Simulation summary

amorphous InZnO_x (In/Zn = 1/2), H atom (neighbours Zn at 1.67 Å (which has 3 O), Zn at 1.70 Å (3 O); nearest O at 2.61 and 2.81 Å) at an O vacancy holding one H (charge +1; as H on metal; the missing O was bonded to 1 In and 3 Zn; nearest metals Zn at 1.9 Å, Zn at 2.0 Å, In at 2.3 Å, Zn at 2.6 Å and Zn at 3.4 Å) by HSE06 on r2SCAN geometries (remark: such values missed their lab check, which had only other elements; a learned potential made the glass) → ²H quadrupole coupling C_Q (eQV_zz/h) 0.059 MHz, η (EFG) 0.40